Calculated properties

hexagonal Ru (P6_3/mmc, no. 194), Mo_Ru defect by DFT (r2SCAN) => q_Bader(Mo) 0.85 e, Mo site moment, m(Mo) 0.0 Bohr magnetons, defect relaxation volume 1.9 Å³, closest Mo-Ru contact 2.65 Å
wurtzite GaN with Lu on 16.7% of the cation sites, (0001) film at -2% biaxial strain, one quasi-random Ga40Lu8N48 cell, uniform polarization reversal through the layered hexagonal structure by r2SCAN+rVV10 => VTS per cation 24.49 Å³, axial ratio c/a at the transition state 1.726, calculated band-gap energy (at the transition state) 2.13 eV
process e⁻ + Mg(CF3)2 → Mg(CF3)⁻ + CF3 (DEA, gas phase) by PBE0-D3(BJ)//ωB97X-D3(BJ) (remark: not checked against measurements) => 0 K thermochemical limit for the reaction 1.04 eV
Mo/N-terminated β-Mo2N(001) with adsorbed MoI by r2SCAN+rVV10//rev-vdW-DF2 (remark: the same calculation in rev-vdW-DF2 missed its lab check) => formation energy (reference species: Mo(s), HI(g), H2(g)) -0.63 eV
wurtzite Ga0.75Sc0.25N with Al on 50% of the cation sites, stress-free, one quasi-random Al24Sc12Ga12N48 cell, uniform polarization reversal through the layered hexagonal structure by DFT (LDA) (remark: the same calculation in r2SCAN+rVV10 missed its lab check; real films switch at far lower fields) => intrinsic coercive field from the maximum slope of the switching path, forward 17.7 MV/cm, intrinsic coercive field from the maximum slope of the switching path, backward 17.3 MV/cm
the gas-phase dissociative ionization e⁻ + CHCl3 → CHCl2 + Cl⁺ + 2 e⁻ by CCSD(T)//ωB97X-D3(BJ) => 0 K thermochemical limit for the reaction 16.03 eV
dimerized (100) surface of Si0.5Ge0.5 with (2×1) periodicity and one chlorine atom adsorbed on each dimer atom, surface Ge atom (bonded to Cl, 2 Si and Ge; 2.1 Å below the surface's top heavy atom; one of 2 alike) by PBEsol ΔSCF on r2SCAN+rVV10 geometries (remark: one random arrangement of the alloy; a 3p hole stands in for the 3d one) => Ge 3d5/2 BE (vs. E_vac, one-point calibration to experiment) 35.46 eV, ΔEB(Ge 3d5/2) relative to the substrate line 0.50 eV
In-O bond breaking by HF(aq) in In2O3 modeled as an In(OH)F(H2O)-OIn(OH)2(H2O) cluster, 3 extra explicit H2O, [etchant] = 1 M, incoming ligand coordinates to the metal first by ωB97M-V/SMD//B3LYP-D4 (remark: this method missed its lab check; includes the metal's uptake of water; the metal may hold too few waters; forms with a further bridge, which can be much lower, were left out) => electronic complexation energy (reactant complex minus separated reactants) -137.7 kJ/mol, ΔE_elec of TS1 (In-F formation) vs. separated reactants -121.5 kJ/mol, electronic energy change from separated reactants to the intermediate in which the metal has gained a ligand other than water and the bond is still intact -161.4 kJ/mol, electronic energy of the second transition state (In–O bond breaking) with respect to the isolated reactants -119.6 kJ/mol, Eel(product complex) − Eel(separated reactants) -118.8 kJ/mol
Mg-doped wurtzite ZnO with Mg on 66.7% of cation sites, (0001) film, +2% epitaxial strain, one Mg32Zn16O48 SQS supercell by DFT (r2SCAN) (remark: not checked against measurements) => static dielectric constant perpendicular to c at fixed strain 6.39, clamped static relative permittivity along the c axis 8.34
CCHCHCHCCC* + O* → CCCHCHCCC* + OH* step on the (110) surface of Mo by RPBE//rev-vdW-DF2 (remark: not checked against measurements) => energy of reaction with all species adsorbed separately 0.66 eV
tetragonal Ca5Hg3 intermetallic (I4/mcm, no. 140), geometry optimized at the r²SCAN level by DFT (r2SCAN) => specific Sharvin conductance, (001) plane 0.365 ×10¹⁵ S/m², specific Sharvin conductance, (100) plane 0.301 ×10¹⁵ S/m², specific Sharvin conductance, (110) plane 0.320 ×10¹⁵ S/m², specific Sharvin conductance, (101) plane 0.332 ×10¹⁵ S/m², specific Sharvin conductance, (111) plane 0.333 ×10¹⁵ S/m²
monoclinic (P21/c) ZrO2 with Y on 12.5% of the cation sites and W on 6.25% of the cation sites, stress-free, one quasi-random Zr26Y4W2O64 cell by DFT (PBEsol) (remark: not checked against measurements) => smallest pseudocubic lattice constant 5.152 Å, intermediate pseudocubic lattice parameter 5.230 Å, longest cell edge in the pseudocubic setting 5.303 Å
C_Se + V_Se (same atomic plane) in a free-standing 2H-WSe2 ML by hybrid DFT (HSE06) (remark: such values missed their lab check) => (+/0) CTL above the VBM -0.21 eV, donor ionization energy (+/0) 2.28 eV, (+1/0) charge transition level relative to the vacuum level -5.68 eV, acceptor ionization energy (0/−) 1.14 eV, (0/−) CTL below the CBM 0.93 eV, (0/-1) charge transition level relative to the vacuum level -4.33 eV
tetragonal yttrium cadmium germanide (Y2CdGe2) (P4/mbm, no. 127), geometry optimized at the r²SCAN level by HSE06 + Boltzmann transport with a constant relaxation time (remark: the same calculation in r2SCAN missed its lab check on Hall coefficients for a constant mean free path; a component's sign depends on the scattering that is assumed) => low-field Hall coefficient R0 for H ∥ a at T = 295 K 1.46 ×10⁻¹⁰ m³/C, ordinary Hall coefficient R0 in the low-field limit (T = 295 K, H ∥ c, negative for electrons) 27.4 ×10⁻¹⁰ m³/C, direction-averaged initial slope dρ_H/dB of the ordinary Hall resistivity at 295 K (negative if electron-like) 10.1 ×10⁻¹⁰ m³/C
reaction (Cp)* → CHCHCHCHCH* on Rh(111) precovered with 3.0 I per nm², lateral cell area: 1.01 nm² by rev-vdW-DF2 (remark: not checked against measurements) => energy of reaction with all species adsorbed separately 0.49 eV
gas-phase dissociative ionization e⁻ + iPr → C3H6⁺ + H + 2 e⁻, parent molecule: isopropyl radical by CCSD(T)//ωB97X-D3(BJ) (remark: not checked against measurements) => 0 K thermochemical limit for the reaction 11.19 eV
amorphous HfO2 with 6.7 OH per nm², C atom (bonded to 2 N, and to Hf of the surface) of intact adsorbed 1,3-dimethylimidazol-2-ylidene, coverage 0.84 per nm² by PBEsol ΔSCF on r2SCAN+rVV10 geometries (remark: its lab check passed, but had no case like this; one small patch, and a learned potential made the glass) => C 1s core ionization energy (relative to the vacuum level of the surface with no adsorbate, calibrated using one experimental peak) 290.29 eV
Cl-terminated Si(001)-(2×1) under +3.0% in-plane strain, reaction SiH4(g) + Cl* → H* + SiH3Cl(g) (exchange with a surface group; the two bonds swap partners) at a surface Si atom, lateral cell area of 2.51 nm² by transition-state theory on HSE06-D3(BJ)//r2SCAN+rVV10 (remark: not checked against measurements) => log10 of the reaction rate per free site in s⁻¹ from the gas at 1 Torr and 400 °C -7.0, log10 of the reaction rate per free site in s⁻¹ from the gas at 1 Torr and 600 °C -4.6, log10 of the reaction rate per free site in s⁻¹ from the gas at 1 Torr and 800 °C -3.1, log10 of the reaction rate per free site in s⁻¹ from the gas at 1 Torr and 1000 °C -2.0
uncovered (111) face of iridium, Si atom (in SiH; bonded to H, and to 3 Ir of the surface) of reacted SiH2I2 (split into SiH (on Ir), H (on Ir) and 2 × I (on Ir)), θ = 0.98 nm⁻² by r2SCAN+rVV10 (remark: other products may be lower) => r(Si-H) 1.49 Å, minimum Si–Ir bond distance to the substrate 2.29 Å, longest Si–Ir bond length to the surface 2.36 Å, height h above the top non-H atom of the adsorbate-free slab 1.7 Å
amorphous indium-gallium oxide (1:5 In:Ga), O atom (bonded to 3 Ga; 1.87 Å from the defect) at an O vacancy holding one H (charge -1; as H on metal; the missing O was bonded to 3 Ga; nearest metals Ga at 1.6 Å, In at 1.8 Å, Ga at 2.1 Å, Ga at 3.1 Å and Ga at 3.4 Å) by LAK on r2SCAN geometries (remark: such values missed their lab check; a learned potential made the glass; metals trap two of the electrons, and in HSE06 such forms are almost never as stable as charge +1) => ¹⁷O quadrupolar coupling constant C_Q 5.27 MHz
the gas-phase dissociation Mo(EtCp)(CO) → Mo(CO) + EtCp by r2SCAN-D4//ωB97X-D3(BJ) (remark: not checked against measurements) => D_0 3.82 eV
the gas-phase ion-pair formation e⁻ + RuF2Cl → RuFCl⁺ + F⁻ + e⁻ by ωB97M-V//ωB97X-D3(BJ) (remark: not checked against measurements) => 0 K thermochemical limit for the reaction 10.12 eV
Pd + Au system (two neutral atoms in free space), lowest electronic state found, relative to the separated-atom limit by scalar-relativistic MP2 (remark: not checked against measurements) => interatomic potential energy U(r) at r = 0.4 Å 8117.8 eV, interatomic potential energy U(r) at r = 1 Å 281.5 eV, interatomic potential energy U(r) at r = 1.1 Å 179.7 eV, interatomic potential energy U(r) at r = 1.2 Å 115.9 eV, interatomic potential energy U(r) at r = 1.3 Å 75.31 eV, interatomic potential energy U(r) at r = 1.4 Å 48.03 eV
bare NiSi (010) substrate (Pnma axes, b < a, c), surface Si atom (bonded to 4 Ni and Si, and to B of the adsorbate; 0.2 Å above the adsorbate-free surface's top heavy atom) beside intact adsorbed BCl3, θ = 0.89 nm⁻² by PBEsol ΔSCF on r2SCAN+rVV10 geometries (remark: its lab check passed, but had no case like this; the thin slab distorts; the surface is metastable, as it has a lower form; at best metastable, as a reacted form is lower) => binding energy Eb of the silicon 2p3/2 level with respect to the Fermi energy after calibration to one experimental line 99.24 eV, ΔEB(Si 2p3/2) relative to the substrate line -0.53 eV